First-principles data

Q: What does r²SCAN give for a dilute Cu impurity in Al₄HfC₄ [P-3m1] (remark: it replaces C; with a chemical potential of 0.0 eV for the replaced atom)?
A: The dissolution energy from the elemental solute is 2.06 eV.

Q: What does r²SCAN give for a dilute La impurity in L12 Ni₃Fe [Pm-3m] (remark: it replaces Fe; with a chemical potential of -0.51 eV for the replaced atom)?
A: The dissolution energy from the elemental solute is 1.72 eV.

Q: What does r²SCAN give for a dilute As solute in C54 TiGe2 [Fddd] (remark: it replaces Ge; with a chemical potential of 0.0 eV for the replaced atom)?
A: The dissolution energy from the elemental solute is -0.30 eV.

Q: What does r²SCAN give for a dilute O solute on N's site in antiperovskite Mn3SnN [Pm-3m] (remark: with a chemical potential of -1.43 eV for the replaced atom)?
A: The dissolution energy from the elemental solute is -2.68 eV.

Q: What does r²SCAN give for a dilute Y impurity in C54 TiSi₂ [Fddd] (remark: it replaces Ti; with a chemical potential of -1.59 eV for the replaced atom)?
A: The dissolution energy from the elemental solute is 0.75 eV.

Task: estimate the r²SCAN result for a dilute Sc impurity in NbTiN₂ [P4/mmm] (remark: it replaces Nb; with a chemical potential of -1.65 eV for the replaced atom).
Answer: dissolution energy from the elemental solute -4.04 eV

Q: What does r²SCAN give for a dilute Si impurity in AlTi₈C₄ [I4/m] (remark: it replaces Al; with a chemical potential of -0.95 eV for the replaced atom)?
A: The dissolution energy from the elemental solute is -0.94 eV.

Q: What does r²SCAN give for a dilute As impurity in L12 Ni₃Ge (remark: it replaces Ge; with a chemical potential of -0.98 eV for the replaced atom)?
A: The dissolution energy from the elemental solute is -0.60 eV.

Task: estimate the r²SCAN result for a dilute Ga solute in hexagonal Mn3Ge [P63/mmc] (remark: it replaces Ge; with a chemical potential of -0.48 eV for the replaced atom).
Answer: dissolution energy from the elemental solute -0.62 eV

Task: estimate the r²SCAN result for a dilute Ta impurity in Zn₂EuGe₂ [P4/nmm] (remark: it replaces Zn; with a chemical potential of -0.2 eV for the replaced atom).
Answer: dissolution energy from the elemental solute 0.39 eV

Task: estimate the r²SCAN result for a dilute Ni impurity in Mo₉Se₁₁ [P6₃/m] (remark: it replaces Mo; with a chemical potential of 0.0 eV for the replaced atom).
Answer: dissolution energy from the elemental solute 0.29 eV

Q: What does r²SCAN give for a dilute Si impurity in Ni₂BaGe₂ [Pnma] (remark: it replaces Ge; with a chemical potential of -0.98 eV for the replaced atom)?
A: The dissolution energy from the elemental solute is -1.13 eV.

Task: estimate the r²SCAN result for a dilute Mn impurity in Al₉Co₂ [P2₁/c] (remark: it replaces Co; with a chemical potential of -1.56 eV for the replaced atom).
Answer: dissolution energy from the elemental solute -0.22 eV

Task: estimate the r²SCAN result for a dilute V solute in tetragonal WSi2 [I4/mmm] (remark: it replaces W; with a chemical potential of -0.94 eV for the replaced atom).
Answer: dissolution energy from the elemental solute -1.36 eV

Task: estimate the r²SCAN result for a dilute Ir impurity in Mn₃B₄ [Immm] (remark: it replaces Mn; with a chemical potential of -0.86 eV for the replaced atom).
Answer: dissolution energy from the elemental solute 0.02 eV

Task: estimate the r²SCAN result for a dilute Te impurity in tetragonal RuSrO₃ [I4/mcm] (remark: it replaces Ru; with a chemical potential of -1.12 eV for the replaced atom).
Answer: dissolution energy from the elemental solute 0.02 eV

Q: What does r²SCAN give for a dilute S impurity in ordered TiGe₀.₅Si₁.₅ [C222₁] (remark: it replaces Ge; with a chemical potential of 0.0 eV for the replaced atom)?
A: The dissolution energy from the elemental solute is -0.49 eV.

Q: What does r²SCAN give for a dilute Ta impurity in Ni₂Si [Pnma] (remark: it replaces Si; with a chemical potential of -1.27 eV for the replaced atom)?
A: The dissolution energy from the elemental solute is 0.35 eV.

Q: What does r²SCAN give for a dilute As impurity in Au₃BaGe [P4/nmm] (remark: it replaces Au; with a chemical potential of -0.32 eV for the replaced atom)?
A: The dissolution energy from the elemental solute is -0.48 eV.

Task: estimate the r²SCAN result for a dilute Ta impurity in 211 MAX phase AlV₂C (remark: it replaces V; with a chemical potential of -0.86 eV for the replaced atom).
Answer: dissolution energy from the elemental solute -0.62 eV

Task: estimate the r²SCAN result for a dilute Zn impurity in Ru₂Y₅ [C2/c] (remark: it replaces Ru; with a chemical potential of -0.91 eV for the replaced atom).
Answer: dissolution energy from the elemental solute -0.32 eV

Task: estimate the r²SCAN result for a dilute Ba impurity in GaSc₃N [Pm-3m] (remark: it replaces Sc; with a chemical potential of -0.72 eV for the replaced atom).
Answer: dissolution energy from the elemental solute 3.03 eV

Task: estimate the r2SCAN+rVV10 result for a dilute Sc impurity in rhombohedral Sb [R-3m] (remark: it replaces Sb).
Answer: dissolution energy from the elemental solute -0.80 eV, ΔH_sol at saturation 1.46 eV and volume change of the host lattice -10.3 Å³ per solute atom

Task: estimate the r²SCAN result for a dilute Sr solute on Ru's site in RuO2 [P42/mnm] (remark: with a chemical potential of -1.38 eV for the replaced atom).
Answer: dissolution energy from the elemental solute -3.42 eV